Task: estimate the DFT-r2SCAN result for interstitial Cu in amorphous Si₃N₄ (q = +2, ensemble mean over amorphous models, lowest-energy site in each) (remark: this method missed its lab check; a learned potential made the glass; the guest binds to a flaw of the glass in some cells).
Answer: distance from Cu to its nearest atom 1.90 Å

Task: estimate the DFT-PBEsol result for copper on the ruthenium site at the prism-plane a-type edge dislocation in hexagonal ruthenium metal (Ru) (No. 194) (slip vector 1/3⟨11-20⟩, slip plane (11̄00), dislocation line parallel to [0001], linear defect density 1 per 8.5 Å).
Answer: distance from Cu to its nearest atom (at the core) 2.39 Å, Löwdin charge of Cu (at the core) 0.58 e, distance of its best site from the core's centre 0.7 Å and excess Voronoi volume of its best site in the clean core 3.6 %